DFT results

Within rVV10, Mo2TiSe6 (space group C2/m) is found to have a density of 6.030 g/cm³, a mean distance to the nearest neighbour of 2.557 Å, a lattice constant a of 13.94 Å, a lattice constant b of 3.416 Å, a lattice constant c of 8.852 Å and a β of the conventional cell of 111.2 °.
Within HSE06+D3, Cu2SnBr6 (space group R-3) (at 8 GPa) is found to have a density of 6.219 g/cm³, a mean distance to the nearest neighbour of 2.537 Å, a shortest distance from Sn to its first shell of neighbours of 2.574 Å, a longest distance from Sn to its first shell of neighbours of 2.574 Å and a change in volume of -24.82 %.